Calculated properties

GGA-PBEsol run on NbCoPb (#216), (110) surface, 10.6 Å film finished: ionization potential = 4.32 eV
HSE run on InGaS2, isolated sheet (remark: doubtful) finished: ionization potential = 6.70 eV
HSE run on SnBiSbTe4, isolated sheet (remark: doubtful) finished: ionization potential = 5.24 eV
vdW-DF2 run on scheelite-type lutetium orthovanadate, (001) surface, 8.2 Å film finished: ionization potential = 7.65 eV
HSE06@PBE run on BeZn2S3 (#156), (11-20) surface, 7.3 Å film finished: ionization potential = 7.00 eV
GGA-PBEsol run on monoclinic hafnium oxide (#14), (001) surface, 13.2 Å film finished: ionization potential = 7.12 eV
GGA-PBE run on ZrTiS4 (#11), (010) surface, 3.7 Å film finished: ionization potential = 6.43 eV
GGA-PBEsol run on Ga3Al2P5 (#160), (11-20) surface, 5.8 Å film finished: ionization potential = 5.57 eV